Simulation summary

## Y8As4PSe3 (R-3m), neutral Y vacancy (next to 3 As, 1 P and 2 Se), 32-atom cell
DFT-PBEsol results
DOS near E_F (about ±0.4 eV): 0.195 states/eV per atom

## GeSi₃C (R3m), Ga on the Si site (GaSi) (site 3 of 6), 1 out of 18
DFT-PBEsol results
remark: doubtful: it relaxed to a cell whose proportions differ from the given one's by over 8%
DOS near E_F (about ±0.4 eV): 0.161 states/eV per atom

## Cr₂Se₂ClI (Pmm2), S on the I site (SI), 1 out of 4
HSEsol results
calculated largest E_g near the Fermi energy: 0.618 eV
calculated E_gap (HOMO-LUMO): 0.618 eV
total spin moment m_s of the cell: 23 Bohr magnetons
maximum local spin moment: 3.133 Bohr magnetons

## (110)-oriented CrMnCoSi surface (F4̄3m), 7.9 Å thick
MACE-MPA-0 (machine-learned potential) results
specific surface energy: 2.06 J/m2

## (010)-oriented Al₃BP₃As surface (Pmm2), 9.3 Å thick
DFT-r2SCAN results
electron affinity χ: 4.91 eV

## Cu₂CdSiS₄ (Pmn2₁), Sb on the Cd site (SbCd), 1 out of 4
DFT-PBEsol results
substitutional energy: 2.31 eV

## Mo4Cr5 (I4/mmm), neutral Mo vacancy, 27-atom cell, Mo-rich
SCAN results
remark: doubtful: it includes the strain energy of another functional's geometry
E_form: 3.08 eV

## (100)-oriented TaSn₂ surface (Fddd), 5.6 Å thick
DFT-r2SCAN results
electron work function: 4.58 eV

## Al3InPAsSb2 (Amm2)
DFT-PBEsol results
harmonic mean of the directional hole effective masses: 0.185 m0
VRH shear modulus G: 30.86 GPa
modulus of elasticity (Hill average): 79.08 GPa
highest phonon frequency at q = 0 for the cell used in the calculation: 355.5 1/cm
ΔE_mix vs. Amm2 Al₄PAsSb₂ and Amm2 In₄PAsSb₂: 16.23 meV atom⁻¹
Voigt-Reuss-Hill Poisson ratio ν_VRH: 0.281

## MgAg₂Zn (P4/mmm)
DFT-r2SCAN results
bulk modulus B: 85 GPa

## (110)-oriented Y₃PSb₂ surface (I4/mmm), 11.9 Å thick
r2SCAN+SOC results
electron work function: 4.04 eV

## D019 Fe₃Ga
r2SCAN+rVV10 results
DOS near E_F (about ±0.4 eV): 0.595 states/eV per atom
electron spin polarization in an energy window around E_F: -43.28 %
maximum local spin moment: 2.605 Bohr magnetons
measured: Fe3Ga (Fm-3m): ordered moment 2.18 μB (for Fe, 298 K, site D)

## BPSe4 (I-4)
DFT-r2SCAN results
harmonic mean of the directional hole effective masses: 0.439 m0

## Sr₄Ag₃AuBi₄ (P4̄3m)
DFT-HSE06 results
VRH shear modulus G: 18.76 GPa
modulus of elasticity (Hill average): 49.04 GPa
highest phonon frequency at q = 0 for the cell used in the calculation: 132.7 1/cm
ΔE_mix vs. F4̄3m SrAuBi and F4̄3m SrAgBi: 1.800 meV atom⁻¹
Voigt-Reuss-Hill Poisson ratio ν_VRH: 0.307
isotropic aggregate V_P: 2.953 km s⁻¹

## Mg₃Sn₅O₈ (P4mm), Ge on the Sn site (GeSn) (site 1 of 4), 1 out of 10
DFT-HSE06 results
calculated largest E_g near the Fermi energy: 1.793 eV
calculated E_gap (HOMO-LUMO): 1.793 eV

## Al2PAs (C222), Ge substituting for As (site 1 of 2), 1 in 12
MACE-MPA-0 (machine-learned potential) results
substitutional energy: 1.53 eV